DFT results

Crystal; Symmetry; Case; Method; Remark; Result
wurtzite GaN; P63mc; interstitial Zn; r2SCAN with HSE06 band edges; "a lower state may be missing; a charge may not be stable; a further charge may be stable"; "highest stable charge 2 e; lowest stable charge 0.00 e"
Ba1 Pb6 Rh3; Cmcm; DFT-r2SCAN optimised structure, c0 < a0 < b0; HSE06 + Boltzmann transport with a constant mean free path; not checked against measurements; "transverse orbital magnetoresistance Δρ/ρ (averaged over three axes, with field times mean free path at 100 T nm) 4.7 %; transverse orbital magnetoresistance Δρ/ρ (averaged over three axes, with field times mean free path at 1000 T nm) 110 %; longitudinal orbital magnetoresistance Δρ/ρ (averaged over three axes, with field times mean free path at 100 T nm) 2.1 %; longitudinal orbital magnetoresistance Δρ/ρ (averaged over three axes, with field times mean free path at 1000 T nm) 22 %"
gaseous MnMe2; -; name: dimethylmanganese; ωB97M-V without VV10//ωB97X-D3(BJ); -; dipole moment 0.02 D
amorphous Si3N4; -; one Kr atom, at one cell's lowest site, centred 2.68 Å from the nearest atom of the undisturbed glass, closest contact Kr to Si 2.77 Å; r2SCAN on r2SCAN+rVV10 geometries; "not checked against measurements; a learned potential made the glass"; solution energy (from the free gas, negative if bound) 2.03 eV
non-polar orthorhombic (Pbcn) HfO2 with Al on 6.25% of the cation sites and compensating vacancies on 1.56% of the O sites, with the dopants filling adjacent cation planes in turn, normal to the polar phase's c axis; -; stress-free, Hf30Al2O63 cell; r2SCAN+rVV10; not checked against measurements; energy relative to the polar Pca21 phase 53.8 meV per formula unit
CaGa2; P63/mmc; r2SCAN structure; LAK + Boltzmann transport with a constant mean free path; not checked against measurements; "transverse orbital magnetoresistance Δρ/ρ (averaged over three axes, with field times mean free path at 100 T nm) 1.9 %; transverse orbital magnetoresistance Δρ/ρ (averaged over three axes, with field times mean free path at 1000 T nm) 100 %; longitudinal orbital magnetoresistance Δρ/ρ (averaged over three axes, with field times mean free path at 100 T nm) 0.23 %; longitudinal orbital magnetoresistance Δρ/ρ (averaged over three axes, with field times mean free path at 1000 T nm) 5.2 %"
gas-phase reaction SiH(OMe)3 → SiH(OMe)2 + OMe; -; -; ωB97M-V//PBE0-D3(BJ); not checked against measurements; "bond dissociation enthalpy at 298 K 507.7 kJ/mol; Gibbs energy of reaction at 298 K and 1 bar 455 kJ/mol; Gibbs energy of reaction at 500 K and 1 bar 417 kJ/mol; Gibbs energy of reaction at 700 K and 1 bar 380 kJ/mol"
gaseous SiCl2(OiPr)⁺; -; singlet, cation of: dichloro(isopropoxo)silicon; ωB97X-D3(BJ); -; "Si-Cl distance (center to ligand) 1.955 Å; Si-O distance 1.549 Å; Cl-Si-Cl angle 119 degrees; smallest Cl-Si-O angle 119 degrees; largest Cl-Si-O angle 122 degrees"
Li1 Nb1 O3; R3c; LiNbO3 structure, sheared on the (0001) plane in the [2-1-10] direction, all other stresses zero; r2SCAN; not checked against measurements; engineering shear strain at the peak stress 14.8 %
rhombohedral BaTiO3; R3m; In_{Ba}, atoms exchanged with reservoirs of the pure elements; r2SCAN with HSE06 band edges; not checked against measurements; "formation energy with Fermi level in mid gap 4.88 eV; most stable charge with Fermi level in mid gap 1 e"
isolated neutral Al–Ag atom pair; -; lowest-energy electronic solution found, classical scattering integral over the repulsive part of the pair potential, energy as ECM; scalar-relativistic ωB97M-V; not checked against measurements; "momentum-transfer cross section (at 100 eV) 3.67 Å²; momentum-transfer cross section (at 300 eV) 2.25 Å²; momentum-transfer cross section (at 1000 eV) 1.12 Å²; momentum-transfer cross section (at 3000 eV) 0.536 Å²"
m-HfO2; -; Co_{Hf}, μ_tot(q = +1) = 4 μB, μ_tot(q = 0) = 5 μB, q = +1 in a metastable atomic configuration; DD-r2SCAN; "the same atoms are lower as another defect; may be a broken-symmetry spin state; from an extrapolated curve; such values missed their lab check"; "relaxation energy (charge +1, from the geometry of charge 0) 1.18 eV; Huang Rhys factor (charge +1, from the geometry of charge 0) 38"
SiH2Cl2 on clean anatase TiO2(101); -; coverage 0.86 per nm², reacted: split into SiH2Cl (on O and Ti) and Cl (on Ti), 1 Si-Cl bond opened; r2SCAN+rVV10; "not checked against measurements; other products may be lower"; reactive adsorption energy from the gas (negative if exothermic) -1.56 eV
the reaction Ru(C2H5)Cp(CO)2* + O* → Ru(cyclo[CCHCHCHCH])(C2H5)(CO)2* + OH* on Ru(0001); -; -; harmonic transition-state theory on rev-vdW-DF2; "this method missed its lab check on barriers; a ligand is bound by another atom than usual"; log10 of the backward rate constant in s⁻¹ (300 °C, per site at unit coverages) -5.2
gaseous Zn(iPr-fmd)2; -; iPr-fmd: N,N'-diisopropylformamidinato; PBE0-D3(BJ); -; "Zn-N distance (centre to ligand) 2.032 Å; intrinsic atomic orbital charge on the central Zn 1.40 e; Bader charge on the central Zn 1.21 e"
gas-phase reaction Pt(dmamp)2 → Pt(dmamp) + dmamp; -; dmamp: 1-dimethylamino-2-methyl-2-propoxo; ωB97M(2)//PBE0-D3(BJ); "not checked against measurements; far from the other functionals"; bond dissociation enthalpy at 298 K 556.1 kJ/mol